Calculated properties

PET-OMat-S (machine-learned potential) predicts that Ga4CoRu3La2 (#115) has an elastic constant C44 of 20.46 GPa, a Poisson's ratio (Hill average) of 0.375, a longitudinal speed of sound in a polycrystal of 4.072 km/s, a transverse speed of sound in a polycrystal of 1.819 km/s and an elastic Debye temperature of 229.5 K. MACE-MPA-0 (machine-learned potential) predicts that SbN3 (#146) has an elastic constant C44 of 25.89 GPa, a Poisson's ratio (Hill average) of 0.422, a longitudinal speed of sound in a polycrystal of 4.579 km/s, a transverse speed of sound in a polycrystal of 1.683 km/s and an elastic Debye temperature of 233.9 K. MACE-MPA-0 (machine-learned potential) gives Sn2InFe3 (#191) (remark: not the ground state) an elastic constant C44 of 40.94 GPa, a Poisson's ratio (Hill average) of 0.290, a longitudinal speed of sound in a polycrystal of 4.381 km/s, a transverse speed of sound in a polycrystal of 2.384 km/s and an elastic Debye temperature of 301.6 K. MACE-MPA-0 (machine-learned potential) predicts that YLuAsSb (#160) (lattice fixed to that of LaYAsSb) has an elastic constant C44 of 35.40 GPa, a Poisson's ratio (Hill average) of 0.193, a longitudinal speed of sound in a polycrystal of 3.608 km/s, a transverse speed of sound in a polycrystal of 2.225 km/s and an elastic Debye temperature of 235.7 K. SevenNet-0 (machine-learned potential) gives Ti5Pb3 (P63/mcm) an elastic constant C44 of 11.94 GPa, a Poisson's ratio (Hill average) of 0.382, a longitudinal speed of sound in a polycrystal of 3.417 km/s, a transverse speed of sound in a polycrystal of 1.492 km/s and an elastic Debye temperature of 184.0 K. GGA-PBEsol predicts that Heusler SnFe2Ti (#225) has an elastic constant C44 of 120.0 GPa, a Poisson's ratio (Hill average) of 0.262, a longitudinal speed of sound in a polycrystal of 6.475 km/s, a transverse speed of sound in a polycrystal of 3.676 km/s and an elastic Debye temperature of 513.8 K. PET-MAD-S 1.6 (machine-learned potential) predicts that ordered Cd0.25Hg0.5Zn0.25Te (#160) has an elastic constant C44 of 11.59 GPa, a Poisson's ratio (Hill average) of 0.346, a longitudinal speed of sound in a polycrystal of 2.965 km/s, a transverse speed of sound in a polycrystal of 1.438 km/s and an elastic Debye temperature of 149.0 K. GGA-PBEsol predicts that SnFeBiSrO6 (#146) (lattice fixed to that of SrBiFeTiO6) has an elastic constant C44 of 70.78 GPa, a largest spin moment on one atom of 3.842 μB, a Poisson's ratio (Hill average) of 0.336, a longitudinal speed of sound in a polycrystal of 5.862 km/s, a transverse speed of sound in a polycrystal of 2.917 km/s and an elastic Debye temperature of 423.9 K.